1. MgHfO3 (No. 161), p-type conduction: r²SCAN + spin-orbit coupling max. power factor/τ (T = 300 K) 22 ×10¹⁰ W/(m K² s), max. power factor/τ (T = 600 K) 33 ×10¹⁰ W/(m K² s), max. power factor/τ (T = 900 K) 33 ×10¹⁰ W/(m K² s)
2. Ca2MgAl2Si3O12 (No. 1), p-type conduction: HSE06 + spin-orbit coupling (remark: The holes are so heavy that they may hop rather than move in bands, which the calculation assumes) max. power factor/τ (T = 300 K) 9.6 ×10¹⁰ W/(m K² s), max. power factor/τ (T = 600 K) 9.9 ×10¹⁰ W/(m K² s), max. power factor/τ (T = 900 K) 10 ×10¹⁰ W/(m K² s)